Calculations on hexagonal aluminum orthophosphate in #174 with HSE06 yield a computed band gap of 6.1 eV. In experiments on AlPO4 (phase not stated), the optical gap is 8.1 eV. Calculations on monoclinic Pt3Ge5 in #14 (no spin) with r²SCAN yield a computed band gap of 0.0 eV. With r²SCAN, we obtain for rhombohedral Re3Si in #167 a computed band gap of 0.0 eV. Calculations on WSb2F in C2/m with r2SCAN+rVV10 yield a computed band gap of 0.0 eV. Calculations on YMgVO4F2 in P-1 (no spin) with r²SCAN yield a computed band gap of 4.0 eV. Calculations on cubic TaV2In in #221 with r²SCAN yield a computed band gap of 0.3 eV. With HSE06, we obtain for rhombohedral CHF3 in #160 a computed band gap of 10.9 eV. With r²SCAN, we obtain for tetragonal Ni2Al3Si in #129 a computed band gap of 0.0 eV.